Computed values

SrBiO3 (space group C2/m); r2SCAN; effective mass of electrons: 0.35 m0
CaGe2NbO7 (space group C2); r2SCAN; Pugh's ratio B/G: 3.11; longitudinal acoustic velocity: 6.52 km/s; speed of sound (transverse waves): 3.09 km/s; average acoustic velocity: 3.48 km/s; characteristic Debye temperature Θ: 439 K; minimum phonon thermal conductivity: 1.3 W m-1 K-1
CaNiZn11 (space group C2/m); r2SCAN; average Bader charge of Ca: 1.35 e; average Bader charge of Ni: -0.44 e; average Bader charge of Zn: -0.08 e
RbTlInCl6 (space group P312); r²SCAN+rVV10; mean atomic volume: 32.3 Å³ per atom
La12Ag5In (space group Immm); r2SCAN; average Bader volume per La atom: 31.4 Å³; average Bader volume per Ag atom: 31.5 Å³; average Bader volume per In atom: 43.3 Å³
SrSn2 (space group Fd-3m); r2SCAN; unscreened free-electron (Drude) plasma energy: 4.90 eV; lowest volume plasmon energy E_p: 12.08 eV; LSPR quality factor −ε′/ε″ (λ = 633 nm): 1.9; solar-weighted absorptance of an optically thick sample: 21 %; daylight transmission at 10 nm thickness: 44 %; average imaginary part of the interband relative permittivity (800–2500 nm): 30
Hf2FeCo3 (space group R-3m); r2SCAN; nearest-neighbour bond length d(Fe–Co): 2.43 Å; nearest-neighbour bond length d(Hf–Co): 2.82 Å
Mg8PdAu2 (space group Immm); r2SCAN; bandwidth of hyperbolic dispersion: 0.00 eV; average imaginary part of the interband relative permittivity (800–2500 nm): 40